We ran rev-vdW-DF2 on the sublimation 1/4 Zn4(C2H7N2)4(Et)4(s) → ZnC4H12N2(g) (C2H7N2 has SMILES CN(C)[NH-]) (molecular crystal, space group P21/c, 4 formula units per primitive cell) (remark: this method missed its lab check on differences between like compounds; this functional's sublimation energies depend on the pseudopotentials) and found that its energy of sublimation in the static-lattice approximation is 154.8 kJ/mol and its enthalpy of sublimation at 298 K, estimated as the static sublimation energy minus 2RT is 149.9 kJ/mol.
We ran r2SCAN+rVV10//rev-vdW-DF2 on the sublimation Mn2(C8H19N2)2(NEt2)2(s) → Mn2(C8H19N2)2(NEt2)2(g) (C8H19N2 has SMILES CC[N-]C(C)(C)CN(C)C) (molecular crystal, space group P-1, 2 formula units per primitive cell) (remark: the same calculation in rev-vdW-DF2 missed its lab check on differences between like compounds; the crystal's bond lengths may be wrong, to judge by measurements) and found that its energy of sublimation in the static-lattice approximation is 166.8 kJ/mol and its enthalpy of sublimation at 298 K, estimated as the static sublimation energy minus 2RT is 161.8 kJ/mol.
When the sublimation Al2(C6H12NO)2(Me)4(s) → Al2(C6H12NO)2(Me)4(g) (C6H12NO has SMILES CC([O-])=NC(C)(C)C) (molecular crystal, space group C2) is calculated with PBE0-D4//rev-vdW-DF2 (remark: the same calculation in rev-vdW-DF2 missed its lab check on differences between like compounds), the energy of sublimation in the static-lattice approximation is 113.7 kJ/mol, the heat of sublimation at 298 K is 108.1 kJ/mol and the dispersion component (D4) of the static energy of sublimation is 125.4 kJ/mol.
When solid Co(C15H26P)(CO) (C15H26P has SMILES CCP(CC)CC[c-]1c(C)c(C)c(C)c1C) (molecular crystal, space group P212121, 4 formula units per primitive cell) is calculated with PBE0-D4//rev-vdW-DF2 (remark: the same calculation in rev-vdW-DF2 missed its lab check on differences between like compounds), the energy of sublimation in the static-lattice approximation is 100.6 kJ/mol, the enthalpy of sublimation at 298 K, estimated as the static sublimation energy minus 2RT is 95.6 kJ/mol and the dispersion component (D4) of the static energy of sublimation is 111.9 kJ/mol.
We ran rev-vdW-DF2 on the sublimation reaction 1/4 Nb4Cl16F4(s) = NbCl4F(g) (molecular crystal, space group P-1, 1 formula unit per primitive cell) (remark: this method missed its lab check on differences between like compounds; this functional's sublimation energies depend on the pseudopotentials) and found that its energy of sublimation in the static-lattice approximation is 91.0 kJ/mol and its heat of sublimation at 298 K is 86.5 kJ/mol.
When the sublimation Ga2(C7H10F6NO2)2(Me)4(s) → Ga2(C7H10F6NO2)2(Me)4(g) (C7H10F6NO2 has SMILES COCCNCC([O-])(C(F)(F)F)C(F)(F)F) (molecular crystal, space group P21/c, 2 formula units per primitive cell, hypothetical packing copied from the In analogue) is calculated with r2SCAN+rVV10//rev-vdW-DF2 (remark: the same calculation in rev-vdW-DF2 missed its lab check on differences between like compounds; the molecule's bonds changed as the crystal relaxed, so its structure may be wrong; the molecule's bonding changes as it leaves the crystal), the energy of sublimation in the static-lattice approximation is 183.5 kJ/mol and the enthalpy of sublimation at 298 K, estimated as the static sublimation energy minus 2RT is 178.6 kJ/mol.
We ran PBE0-D4//rev-vdW-DF2 on solid Ti(C8H11)Br3 (C8H11 has SMILES Cc1cc[c-](C)c1C) (molecular crystal, space group P-1, 2 formula units per primitive cell) (remark: the same calculation in rev-vdW-DF2 missed its lab check on differences between like compounds) and found that its energy of sublimation in the static-lattice approximation is 97.5 kJ/mol, its heat of sublimation at 298 K is 93.4 kJ/mol and its dispersion component (D4) of the static energy of sublimation is 91.3 kJ/mol.
When solid Hf(hmds)(C5H5)Cl2 (molecular crystal, space group P-1, 2 formula units per primitive cell, hypothetical packing copied from the Ti analogue) is calculated with r2SCAN-D4//rev-vdW-DF2 (remark: the same calculation in rev-vdW-DF2 missed its lab check on differences between like compounds), the energy of sublimation in the static-lattice approximation is 104.0 kJ/mol, the enthalpy of sublimation at 298 K, estimated as the static sublimation energy minus 2RT is 99.0 kJ/mol and the dispersion component (D4) of the static energy of sublimation is 67.7 kJ/mol.
We ran r2SCAN+rVV10//rev-vdW-DF2 on the sublimation 1/3 Al3(OMe)3Cl6(s) → AlCCl2H3O(g) (molecular crystal, space group P21/c, 4 formula units per primitive cell) (remark: the same calculation in rev-vdW-DF2 missed its lab check on differences between like compounds) and found that its energy of sublimation in the static-lattice approximation is 212.8 kJ/mol and its heat of sublimation at 298 K is 206.4 kJ/mol.
We ran r2SCAN+rVV10//rev-vdW-DF2 on solid In(C15H22BN6) (C15H22BN6 has SMILES Cc1cc(C)n([BH-](n2nc(C)cc2C)n2nc(C)cc2C)n1) (molecular crystal, space group Pnma, 4 formula units per primitive cell) (remark: the same calculation in rev-vdW-DF2 missed its lab check on differences between like compounds) and found that its energy of sublimation in the static-lattice approximation is 147.4 kJ/mol and its enthalpy of sublimation at 298 K, estimated as the static sublimation energy minus 2RT is 142.4 kJ/mol.
We ran r2SCAN+rVV10//rev-vdW-DF2 on solid Al(C9H11F6N2O)(Me)2 (C9H11F6N2O has SMILES CN(C)CCN=C(C=C([O-])C(F)(F)F)C(F)(F)F) (molecular crystal, space group P21/c, 4 formula units per primitive cell, hypothetical packing copied from the In analogue, an ordered model of a disordered crystal) (remark: the same calculation in rev-vdW-DF2 missed its lab check on differences between like compounds) and found that its energy of sublimation in the static-lattice approximation is 119.7 kJ/mol and its heat of sublimation at 298 K is 113.7 kJ/mol.
We ran r2SCAN-D4//rev-vdW-DF2 on the sublimation Hf2(C5H12N3)6Cl2(s) → Hf2(C5H12N3)6Cl2(g) (C5H12N3 has SMILES CN(C)C(=[N-])N(C)C) (molecular crystal, space group P-1, 1 formula unit per primitive cell) (remark: the same calculation in rev-vdW-DF2 missed its lab check on differences between like compounds) and found that its energy of sublimation in the static-lattice approximation is 221.1 kJ/mol, its enthalpy of sublimation at 298 K, estimated as the static sublimation energy minus 2RT is 216.1 kJ/mol and its dispersion component (D4) of the static energy of sublimation is 139.1 kJ/mol.